With r2SCAN meta-GGA, we obtain for LaMg$_2$Ni (space group No. 63) a shear modulus of 18 GPa and a Young's modulus of 48 GPa. Calculations on TiSn$_9$O$_{20}$ (space group No. 12) with r2SCAN meta-GGA yield a volume of 12 Å³ per atom. With DFT (PBEsol), we obtain for a neutral Cu vacancy (VCu) in Zr$_4$PtCu (space group No. 97) a change of the net moment by a vacancy of 0.00 μB. With r2SCAN meta-GGA, we obtain for the Mo$_6$GaGe (210) surface (space group No. 200) a work function of 4.4 eV.